Calculated properties

| Formula | Symmetry | Functional | Calculated band gap [eV] |
|---|---|---|---|
| Ba1 Mg1 Te2 | R3m | rSCAN | 1.7 |
| B4 N5 Sc1 | I$\bar{4}$m2 | HSE06 | 0.9 |
| Bi2 Na1 | Fd$\bar{3}$m | WC | 0.0 |
| As1 In3 P2 | P3m1 | HSE06 | 1.0 |